Simulation summary

compound  space group  theory  shifted branch point energy E<sub>BP</sub> measured from the valence band edge [eV]
As1 Ca3 Cl3  Pm-3m  derived from HSE06 and from an estimate of the branch point (r2SCAN)  0.753
CuAu-ordered GaAlAs2  P-4m2  derived from HSE06 and from an estimate of the branch point (r2SCAN)  0.742
orthorhombic ZnGeN<sub>2</sub>  -  derived from HSE06 and from an estimate of the branch point (r2SCAN)  2.394
In3 Se4 Tl1  I422  derived from HSE06 and from an estimate of the branch point (r2SCAN)  0.286